Computed values

crystal, case, method, remark, result
reaction HMe-amd* → Me-amd* + H* on Ru/Si-terminated CsCl-type RuSi(110), "HMe-amd: N,N'-dimethylacetamidine, Me-amd: N,N'-dimethylacetamidinate", rev-vdW-DF2, this method missed its lab check, "intrinsic activation energy of the surface step, from the adsorbed reactant 0.61 eV; ETS − E(gas-phase reactant) -0.72 eV"
the reaction CCCCC* → CCCC* + C* on Si-terminated TaSi2(10-12), -, RPBE//rev-vdW-DF2, the surface itself rearranges, "intrinsic activation energy of the surface step, from the adsorbed reactant 1.40 eV"